DFT results

CaAg2SnS4 (I-42m), holes
functional: r2SCAN+SOC
highest power factor over relaxation time (300 K): 20 ×10¹⁰ W/(m K² s)
highest power factor over relaxation time (600 K): 47 ×10¹⁰ W/(m K² s)
highest power factor over relaxation time (900 K): 60 ×10¹⁰ W/(m K² s)

K2SiP2 (Ibam, No. 72), CB electrons
functional: r2SCAN+SOC
highest power factor over relaxation time (300 K): 8.3 ×10¹⁰ W/(m K² s)
highest power factor over relaxation time (600 K): 24 ×10¹⁰ W/(m K² s)
highest power factor over relaxation time (900 K): 43 ×10¹⁰ W/(m K² s)